First-principles data

Compound	Case	Functional	Remark	²⁹Si Fermi contact term [MHz]	²⁹Si anisotropic HFCC A_aniso (A∥ = A_iso + 2A_aniso) [MHz]
silicon (Si)	Ge_i defect, charge +1, spin 1/2, about C3v symmetry, nucleus: Si with 4 Si at 2.35 to 2.41 Å, 2.97 Å from the atom with the most spin, mean of 3 alike	HSE06 hybrid DFT	this charge is never the stable one; probably depends on the cell's size; the isotropic part lacks core polarization	-14.7	-1.00
4H-silicon carbide	O_C-H_i, 4H polytype, charge 0, spin 1/2, on the quasi-cubic site of C, about C1 symmetry, nucleus: Si with 4 C at 1.86 to 1.89 Å, 2.93 Å from the atom with the most spin	HSE06 hybrid DFT	this charge is never the stable one; the isotropic part lacks core polarization	-21.8	-2.10
beta-silicon nitride	Ge_N defect, charge +2, spin 1/2, on the N site with 3 Si at a mean 1.73 Å, about C1 symmetry, nucleus: Si with 3 N at 1.70 to 1.71 Å and 1 Ge at 2.23 Å, 2.23 Å from the atom with the most spin	DD-PBE0 on HSE06 geometries	this charge is never the stable one; the isotropic part lacks core polarization	-13.9	-4.45
low quartz (silica)	V_Si defect, charge -3, spin 1/2, about C1 symmetry, nucleus: Si with 4 O at 1.61 to 1.62 Å, part of the defect, 3.88 Å from the atom with the most spin	DD-PBE0 on HSE06 geometries	HSE06, which gave the structure, may spread the hole too far; the isotropic part lacks core polarization	0.01	-0.23